Calculated properties

PbSiTeO6 (P-6c2)
functional: mBEEF
ΔEf: -1.85 eV atom⁻¹

monoclinic Mo3PtS7Te (Pm, No. 6)
functional: HSE06+D3(BJ)
remark: doubtful: it includes the strain energy of another functional's geometry
ΔEf: -0.65 eV atom⁻¹

tetragonal Cu4UO5 (copper uranium oxide) (I4/m, No. 87)
functional: PBEsol
ΔEf: -1.23 eV atom⁻¹

trigonal ZrNbGaC (zirconium niobium gallium carbide) (P3m1, No. 156), P3m1 order with 33% unlike pairs
functional: PET-OMat-S (machine-learned potential)
ΔEf: -0.67 eV atom⁻¹

rhombohedral CdSn2As2 (cadmium tin arsenide) (R-3m, No. 166)
functional: revTPSS
remark: doubtful: it includes the strain energy of another functional's geometry
ΔEf: -0.10 eV atom⁻¹

orthorhombic PtPd4Cu3 intermetallic (Pmmm, No. 47)
functional: vdW-DF-cx
remark: doubtful: it includes the strain energy of another functional's geometry
ΔEf: -0.06 eV atom⁻¹

tetragonal In3N2As (I4/mmm, No. 139)
functional: HSE06
remark: doubtful: it includes the strain energy of another functional's geometry
ΔEf: 0.49 eV atom⁻¹

AuPdCo6In4 (P3m1)
functional: vdW-DF2
remark: doubtful: it includes the strain energy of another functional's geometry
ΔEf: 0.30 eV atom⁻¹

tetragonal NaBiSn2O6 (sodium bismuth tin oxide) (P4/mmm, No. 123)
functional: LDA
remark: doubtful: it includes the strain energy of another functional's geometry
ΔEf: -1.75 eV atom⁻¹

cubic Bi3AlO (bismuth aluminum oxide) (Pm-3m, No. 221)
functional: HSE06
remark: doubtful: it includes the strain energy of another functional's geometry
ΔEf: 0.13 eV atom⁻¹

Sn2AlTaO6 (R-3)
functional: mBEEF
remark: doubtful: it includes the strain energy of another functional's geometry
ΔEf: -2.43 eV atom⁻¹

orthorhombic BaCaZnBi2 intermetallic (Cmc21, No. 36)
functional: PBEsol
ΔEf: -0.74 eV atom⁻¹

RbAg3F6 (Cmmm)
functional: r²SCAN
ΔEf: -1.64 eV atom⁻¹

cubic KAlHfTiO6 (F-43m, No. 216)
functional: r²SCAN
ΔEf: -2.41 eV atom⁻¹

orthorhombic HfMoTa2Si4 (hafnium molybdenum tantalum silicide) (Pmmm, No. 47)
functional: vdW-DF-cx
remark: doubtful: it includes the strain energy of another functional's geometry
ΔEf: -0.26 eV atom⁻¹

monoclinic Al5InNP3As2 (Pm, No. 6)
functional: PET-OMAD-S (machine-learned potential)
ΔEf: -0.41 eV atom⁻¹

trigonal IrNi3Au6Al2 intermetallic (P3m1, No. 156)
functional: r²SCAN
ΔEf: -0.02 eV atom⁻¹

HfPtAu7 (Imm2)
functional: SevenNet-0 (machine-learned potential)
ΔEf: -0.29 eV atom⁻¹

monoclinic FeCoPt4 intermetallic (P21/m, No. 11)
functional: HSE06
remark: doubtful: it includes the strain energy of another functional's geometry
ΔEf: -0.39 eV atom⁻¹

rhombohedral SrSnZr2O6 (strontium tin zirconium oxide) (R3, No. 146)
functional: HSE06
ΔEf: -2.96 eV atom⁻¹

cubic MnFe2Al intermetallic (F-43m, No. 216)
functional: PBEsol
remark: not the ground state
ΔEf: -0.11 eV atom⁻¹

rhombohedral YInF6 (yttrium indium fluoride) (R-3, No. 148)
functional: SCAN
remark: doubtful: it includes the strain energy of another functional's geometry
ΔEf: -3.59 eV atom⁻¹

monoclinic Gd2Mo2O7 (gadolinium molybdenum oxide) (C2/m, No. 12)
functional: r²SCAN
remark: doubtful: it includes the strain energy of another functional's geometry
ΔEf: -2.69 eV atom⁻¹

rhombohedral BaMgF2 (barium magnesium fluoride) (R-3m, No. 166)
functional: PET-MAD-S 1.6 (machine-learned potential)
ΔEf: -2.87 eV atom⁻¹